Calculated properties

Formula & Space group & System & Method & Theoretical bandgap [eV] \\
\hline
MoSeTe & - & sheet, +4.8% biaxial strain in its plane & HSEsol & 1.2 \\
SnHgS₂ (tin mercury sulfide) & P4/mmm, no. 123 & - & PBE & 0.0 \\